Computed values

r2SCAN predicts that HfSc7Zr4 [P2/m, No. 10] has a net magnetization of 0.0 μB/atom.
r2SCAN gives Fe3Ir [R-3m, No. 166] a net magnetization of 2.4 μB/atom.
r2SCAN gives Fe5Co [P-3m1] a net magnetization of 2.5 μB/atom.
r2SCAN gives CSe3V3 [P21/m, No. 11] a net magnetization of 0.0 μB/atom.
r2SCAN gives CoLi7N4 [P42/nmc, No. 137] a net magnetization of 0.0 μB/atom.
r2SCAN predicts that CoMnScSi2 [I-4m2, No. 119] has a net magnetization of 0.7 μB/atom.
r2SCAN gives Cu2FePd5 [Fmm2, No. 42] a net magnetization of 0.6 μB/atom.
r2SCAN predicts that BaNiPuS4 [P-1] has a net magnetization of 0.0 μB/atom.